compound; case; theory; remark; result
a-GaZnO (Ga:Zn = 1:5); "O atom (bonded to 1 Ga and 3 Zn; 3.15 Å from the defect) at interstitial H (charge +1; as a hydroxyl; nearest metals Ga at 2.3 Å, Zn at 2.6 Å, Ga at 2.7 Å, Zn at 2.9 Å and Zn at 3.1 Å)"; LAK on r²SCAN geometries; "such values missed their lab check; a learned potential made the glass"; ¹⁷O quadrupolar coupling constant C_Q 2.14 MHz
amorphous phase of InGaZnO4 (3 K/ps quench); "O atom (bonded to 2 In and 1 Ga; 3.07 Å from the defect) at interstitial H (charge +1; as a hydroxyl; nearest metals In at 2.5 Å, In at 2.7 Å, In at 2.7 Å, Zn at 2.7 Å and Ga at 2.7 Å)"; r2SCAN meta-GGA; "such values missed their lab check; a learned potential made the glass"; "¹⁷O quadrupolar coupling constant C_Q 4.83 MHz; asymmetry ηQ of the quadrupole coupling tensor 0.35"
a-InGaO (In:Ga = 3:1); O atom (bonded to 2 In and 1 Ga at 1.90 to 2.09 Å), pristine structure from quench run 2; r2SCAN meta-GGA; "such values missed their lab check; a learned potential made the glass"; "¹⁷O quadrupolar coupling constant C_Q 5.43 MHz; asymmetry ηQ of the quadrupole coupling tensor 0.19"
In2O3 in the amorphous state; "O atom (bonded to 3 In; 3.21 Å from the defect) at an O vacancy holding one H (charge -1; as H on metal; the missing O was bonded to 3 In; nearest metals In at 1.4 Å, In at 1.9 Å, In at 2.3 Å, In at 3.1 Å and In at 3.8 Å)"; HSE06 on r²SCAN geometries; "such values missed their lab check; a learned potential made the glass; metals trap two of the electrons, and in HSE06 such forms are almost never as stable as charge +1"; ¹⁷O quadrupolar coupling constant C_Q 4.92 MHz